First-principles data

DFT (r2SCAN) predicts that the (101) surface of LaNiRuSi2 [I-4m2, tetragonal] (Ni-terminated, with Si beneath and, on the other side, La-terminated, with Ru beneath) has a surface energy γ̄ (mean of top and bottom surfaces) of 1.72 J/m^2 and a mean tensile surface stress averaged over in-plane directions of 1.4 N/m.
DFT (r2SCAN) gives the (101) surface of Mg4Pt3Au [P4/mmm] (ending in half a plane of Pt over Mg and Au and, on the other side, ending in half a plane of Pt over Mg) a surface energy γ̄ (mean of top and bottom surfaces) of 1.62 J/m^2 and a mean tensile surface stress averaged over in-plane directions of 1.3 N/m.
DFT (r2SCAN) predicts that the (110) surface of YAl2 (yttrium dialuminide) [Fd-3m, cubic] (Al-terminated, with YAl beneath and, on the other side, YAl-terminated, with Al beneath) has a surface energy γ̄ (mean of top and bottom surfaces) of 1.51 J/m^2 and a mean tensile surface stress averaged over in-plane directions of 0.9 N/m.
r2SCAN+U gives the (12-1) surface of BaMn(PO4)F2 [P2_1/c, monoclinic] (O-terminated, with O, BaOF, O (out of OF) and P beneath and, on the other side, F-terminated, with F (out of OF), O, 2 Mn and O beneath) a surface energy γ̄ (mean of top and bottom surfaces) of 0.74 J/m^2, an empty surface state depth below EC of 1.13 eV and a mean tensile surface stress averaged over in-plane directions of 0.8 N/m.
DFT (r2SCAN) predicts that the (10-11) surface of CuGeAsSe [R3m, rhombohedral] (Cu-terminated, with As beneath and, on the other side, Se-terminated, with Ge beneath) has a surface energy γ̄ (mean of top and bottom surfaces) of 0.76 J/m^2 and a mean tensile surface stress averaged over in-plane directions of 0.5 N/m.
DFT (r2SCAN) predicts that the (010) surface of MnFeAl2 [Pmmm] (ending in 2 Al over MnFe and, on the other side, ending in MnFe over 2 Al) has a surface energy γ̄ (mean of top and bottom surfaces) of 2.23 J/m^2 and a mean tensile surface stress averaged over in-plane directions of -0.4 N/m.
DFT (r2SCAN) predicts that the (01-1) surface of MgMnV(PO4)2F2 [P-1, triclinic] (O-terminated, with Mg and F beneath and, on the other side, O-terminated, with F beneath) has a surface energy γ̄ (mean of top and bottom surfaces) of 0.77 J/m^2 and a mean tensile surface stress averaged over in-plane directions of 0.6 N/m.
DFT (r2SCAN) gives the (0001) surface of ZrRhSn [P-62c, hexagonal] (terminated by a half layer of Rh, with 3 Sn beneath and, on the other side, terminated by a half layer of Rh, with Zr3Rh beneath) a surface energy γ̄ (mean of top and bottom surfaces) of 1.91 J/m^2 and a mean tensile surface stress averaged over in-plane directions of 1.2 N/m.
DFT (r2SCAN) predicts that the (001) surface of Ba2IrCuAl4 [Amm2] (ending in half a plane of Ba over Ba, 2 Al and Ir and, on the other side, ending in half a plane of Ba over 2 Al and Cu) has a surface energy γ̄ (mean of top and bottom surfaces) of 0.72 J/m^2 and a mean tensile surface stress averaged over in-plane directions of 0.4 N/m.
DFT (r2SCAN) gives the (110) surface of La2NiRh2 [Cmce, orthorhombic] (Ni-terminated, with LaRh beneath and, on the other side, LaRh-terminated, with LaRh beneath) a surface energy γ̄ (mean of top and bottom surfaces) of 1.18 J/m^2 and a mean tensile surface stress averaged over in-plane directions of 1.7 N/m.
DFT (r2SCAN) predicts that the (11-1) surface of CuSi2P3 [Cc, monoclinic] (terminated by 2 P, with CuSi, 2 P and 2 Si beneath and, on the other side, CuSi-terminated, with 2 P and 2 Si beneath) has a surface energy γ̄ (mean of top and bottom surfaces) of 1.04 J/m^2 and a mean tensile surface stress averaged over in-plane directions of 0.9 N/m.
DFT (r2SCAN) gives the (001) surface of Ca2Ir3PdGa4 [P-4m2, tetragonal] (Ga-terminated, with IrPd beneath and, on the other side, Ca-terminated, with Ir beneath) a surface energy γ̄ (mean of top and bottom surfaces) of 1.32 J/m^2 and a mean tensile surface stress averaged over in-plane directions of 1.2 N/m.
DFT (r2SCAN) gives the (0001) surface of Nb7Co6 mu phase (Nb-terminated, with Nb and Nb beneath and, on the other side, terminated by 3 Co, with Nb beneath) a surface energy γ̄ (mean of top and bottom surfaces) of 2.50 J/m^2 and a mean tensile surface stress averaged over in-plane directions of 1.7 N/m.
DFT (r2SCAN) gives the (211) surface of Fe7Co [Im-3m, cubic] (Fe3Co-terminated, with 4 Fe beneath and, on the other side, terminated by 4 Fe, with Fe3Co beneath) a surface energy γ̄ (mean of top and bottom surfaces) of 2.66 J/m^2 and a mean tensile surface stress averaged over in-plane directions of 2.5 N/m.
DFT (r2SCAN) predicts that the (33-1) surface of CdZn2S3 [Cc, monoclinic] (CdZn2S3-terminated, with CdZn2S3 beneath) has a surface energy γ̄ (mean of top and bottom surfaces) of 0.51 J/m^2 and a mean tensile surface stress averaged over in-plane directions of 0.2 N/m.
DFT (r2SCAN) gives the (111) surface of τ-Co20Al3B6 (Co-terminated, with Co6Al beneath and, on the other side, Al-terminated, with 3 B beneath) a surface energy γ̄ (mean of top and bottom surfaces) of 2.28 J/m^2 and a mean tensile surface stress averaged over in-plane directions of 2.4 N/m.
DFT (r2SCAN) gives the (011) surface of Ti3Mn2RuSi3 [Amm2] (ending in Mn over Si and, on the other side, ending in TiMnSi over Ru) a surface energy γ̄ (mean of top and bottom surfaces) of 2.31 J/m^2 and a mean tensile surface stress averaged over in-plane directions of 0.9 N/m.
r2SCAN+rVV10 predicts that the (110) surface of AgZn2InTe4 [I-42m, tetragonal] (Zn2Te2-terminated, with AgInTe2 beneath and, on the other side, AgInTe2-terminated, with Zn2Te2 beneath) has a surface energy γ̄ (mean of top and bottom surfaces) of 0.41 J/m^2 and a mean tensile surface stress averaged over in-plane directions of 0.4 N/m.
DFT (r2SCAN) gives the (100) surface of Cu3Au-type VPt3 (VPt-terminated, with 2 Pt beneath and, on the other side, terminated by 2 Pt, with VPt beneath) a surface energy γ̄ (mean of top and bottom surfaces) of 2.36 J/m^2 and a mean tensile surface stress averaged over in-plane directions of 2.5 N/m.
DFT (r2SCAN) predicts that the (0001) surface of SmAgSi [P-62m, hexagonal] (Sm3Si-terminated, with Ag3Si2 beneath and, on the other side, Ag3Si2-terminated, with Sm3Si beneath) has a surface energy γ̄ (mean of top and bottom surfaces) of 1.65 J/m^2 and a mean tensile surface stress averaged over in-plane directions of 1.1 N/m.
DFT (r2SCAN) predicts that the (001) surface of YScPt2Ga4 [Amm2, orthorhombic] (Pt-terminated, with 2 Ga beneath) has a surface energy γ̄ (mean of top and bottom surfaces) of 1.37 J/m^2 and a mean tensile surface stress averaged over in-plane directions of 1.3 N/m.
DFT (r2SCAN) gives the (10-1) surface of Ag3PO4 [C2/c] (ending in half a plane of Ag over O) a surface energy γ̄ (mean of top and bottom surfaces) of 0.48 J/m^2 and a mean tensile surface stress averaged over in-plane directions of 0.0 N/m.
DFT (r2SCAN) predicts that the (001) surface of SrAg2Sn2 [I4/mmm] (ending in Sr over Sn and, on the other side, ending in Sn over 2 Ag) has a surface energy γ̄ (mean of top and bottom surfaces) of 0.83 J/m^2 and a mean tensile surface stress averaged over in-plane directions of -0.4 N/m.
r2SCAN+rVV10 predicts that the (40-1) surface of Mn2TaSe6 [C2/m] (ending in Se over MnSe and, on the other side, ending in Se over Ta) has a surface energy γ̄ (mean of top and bottom surfaces) of 0.34 J/m^2 and a mean tensile surface stress averaged over in-plane directions of 0.2 N/m.